First-principles data

Q: What does RPBE on rescaled PBEsol geometries give for the silicon impurity atom on the (111) facet of Co (cobalt) (Fm-3m) (Si substituting for a mid-terrace surface Co atom on unreconstructed vicinal (332), close-packed B-type steps (triangular microfacet), terrace width 11.3 Å, one Si per 7.3 Å of step)?
A: The local magnetic moment on Si is 0.1 Bohr magnetons.